DFT results

[hybrid DFT (HSE06)] ordered In0.25Al0.75P (space group P-43m, cubic), substitutional Sr on the Al site, alloy with an ordered atomic arrangement (remark: not checked against measurements): zero-phonon line energy E_ZPL for capture of an electron by the defect with charge 0 = 1.76 eV, Franck–Condon shift for electron capture at charge 0 = 0.26 eV, average phonon energy ⟨ħω⟩ for electron trapping at a defect of charge 0 = 33 meV, lower bound on the Huang–Rhys factor S for electron capture in charge state 0 = 7.8, classical activation energy for non-radiative electron capture by a centre of charge 0 = 2.18 eV, luminescence peak if a centre of charge 0 captures an electron radiatively = 1.50 eV
[DD-RSH-CAM] ordered Mg0.5Zn0.5Se (space group P-4m2, tetragonal), substitutional Cr on the Mg site, alloy with an ordered atomic arrangement (remark: this method missed its lab check on levels): zero-phonon line energy E_ZPL for capture of an electron by the defect with charge +1 = 3.10 eV, Franck–Condon shift for electron capture at charge +1 = 0.49 eV, average phonon energy ⟨ħω⟩ for electron trapping at a defect of charge +1 = 26 meV, lower bound on the Huang–Rhys factor S for electron capture in charge state +1 = 18.9, classical activation energy for non-radiative electron capture by a centre of charge +1 = 3.48 eV, luminescence peak if a centre of charge +1 captures an electron radiatively = 2.61 eV
[DD-RSH-CAM] ordered Mg0.5Zn0.5O (space group Pmc21, orthorhombic), substitutional W on the Mg site, alloy with an ordered atomic arrangement: E_ZPL (hole capture, initial charge +2) = 2.97 eV, relaxation energy for hole capture in charge state +2 = 1.32 eV, average phonon energy ⟨ħω⟩ for hole trapping at a defect of charge +2 = 78 meV, lower limit on the Huang–Rhys factor for hole capture by a center of charge +2 = 17.0, crossing-point barrier for nonradiative multiphonon hole capture by the center in charge state +2 = 0.51 eV, vertical emission energy for radiative hole capture by the +2 state = 1.65 eV
[DD-RSH-CAM] ordered Mg0.25Zn0.75Se (space group P-43m, cubic), substitutional Ir on the Zn site, alloy with an ordered atomic arrangement: zero-phonon line energy E_ZPL for capture of an electron by the defect with charge +1 = 2.42 eV, Franck–Condon shift for electron capture at charge +1 = 0.47 eV, average phonon energy ⟨ħω⟩ for electron trapping at a defect of charge +1 = 24 meV, lower bound on the Huang–Rhys factor S for electron capture in charge state +1 = 19.5, classical activation energy for non-radiative electron capture by a centre of charge +1 = 2.00 eV, luminescence peak if a centre of charge +1 captures an electron radiatively = 1.94 eV
[r²SCAN+rVV10 with HSE06 band edges] 2H-molybdenum ditelluride, Ni interstitial (remark: a lower state may be missing): zero-phonon line energy E_ZPL for capture of an electron by the defect with charge +1 = 0.88 eV, Franck–Condon shift for electron capture at charge +1 = 0.05 eV, photoluminescence linewidth at 300 K for recombination of a conduction-band electron with the defect in charge state +1 = 0.12 eV
[r²SCAN with HSE06 band edges] zinc-blende ZnS (space group F-43m), Ti on Zn's site (remark: this method missed its lab check on levels): E_ZPL (hole capture, initial charge 0) = 1.95 eV, relaxation energy for hole capture in charge state 0 = 0.39 eV, average phonon energy ⟨ħω⟩ for hole trapping at a defect of charge 0 = 36 meV, lower limit on the Huang–Rhys factor for hole capture by a center of charge 0 = 10.8, crossing-point barrier for nonradiative multiphonon hole capture by the center in charge state 0 = 1.54 eV, emission bandwidth at 300 K for hole capture by a center of charge 0 = 0.36 eV
[hybrid DFT (HSE06)] Ga7AlAs8 (space group F-43m), Pt on Ga's site, an ordered alloy, on the 4a site with 4 As neighbours at a mean 2.46 Å: E_ZPL (hole capture, initial charge -1) = 0.78 eV, relaxation energy for hole capture in charge state -1 = 0.11 eV, average phonon energy ⟨ħω⟩ for hole trapping at a defect of charge -1 = 24 meV, lower limit on the Huang–Rhys factor for hole capture by a center of charge -1 = 4.5, crossing-point barrier for nonradiative multiphonon hole capture by the center in charge state -1 = 1.06 eV, vertical emission energy for radiative hole capture by the -1 state = 0.67 eV
[r²SCAN with HSE06 band edges] ordered Mg0.125Zn0.875Se (space group F-43m, cubic), substitutional Ge on the Se site, ordered alloy, 16e, Zn×4 at 2.47 Å on average (remark: may be too deep): zero-phonon line energy E_ZPL for capture of an electron by the defect with charge +1 = 1.82 eV, Franck–Condon shift for electron capture at charge +1 = 0.74 eV, average phonon energy ⟨ħω⟩ for electron trapping at a defect of charge +1 = 13 meV, lower bound on the Huang–Rhys factor S for electron capture in charge state +1 = 58.1, classical activation energy for non-radiative electron capture by a centre of charge +1 = 0.40 eV, photoluminescence linewidth at 300 K for recombination of a conduction-band electron with the defect in charge state +1 = 0.47 eV
[r²SCAN+rVV10 with HSE06 band edges] GaAlSb2 (space group P-4m2), Ir on Al's site, an ordered alloy (remark: a lower state may be missing): zero-phonon line energy E_ZPL for capture of an electron by the defect with charge +1 = 0.62 eV
[hybrid DFT (HSE06)] InAlP2 (space group P-4m2), Ru on Al's site: E_ZPL (hole capture, initial charge -1) = 1.34 eV, relaxation energy for hole capture in charge state -1 = 0.26 eV, average phonon energy ⟨ħω⟩ for hole trapping at a defect of charge -1 = 34 meV, lower limit on the Huang–Rhys factor for hole capture by a center of charge -1 = 7.8, crossing-point barrier for nonradiative multiphonon hole capture by the center in charge state -1 = 1.09 eV, vertical emission energy for radiative hole capture by the -1 state = 1.07 eV
[DD-RSH-CAM] normal spinel magnesium aluminum oxide, substitutional vanadium on the Mg site (remark: this method missed its lab check on levels): E_ZPL (hole capture, initial charge 0) = 6.27 eV, relaxation energy for hole capture in charge state 0 = 1.53 eV, average phonon energy ⟨ħω⟩ for hole trapping at a defect of charge 0 = 86 meV, lower limit on the Huang–Rhys factor for hole capture by a center of charge 0 = 17.7, crossing-point barrier for nonradiative multiphonon hole capture by the center in charge state 0 = 3.68 eV, vertical emission energy for radiative hole capture by the 0 state = 4.74 eV
[hybrid DFT (HSE06)] ordered In0.125Al0.875N (space group Cm, monoclinic), substitutional Pd on the Al site, ordered-alloy cell, site 2a, N coordination number 4, mean interatomic distance to these N atoms 1.91 Å: zero-phonon line energy E_ZPL for capture of an electron by the defect with charge 0 = 2.42 eV, Franck–Condon shift for electron capture at charge 0 = 0.53 eV, average phonon energy ⟨ħω⟩ for electron trapping at a defect of charge 0 = 80 meV, lower bound on the Huang–Rhys factor S for electron capture in charge state 0 = 6.6, classical activation energy for non-radiative electron capture by a centre of charge 0 = 1.71 eV, luminescence peak if a centre of charge 0 captures an electron radiatively = 1.90 eV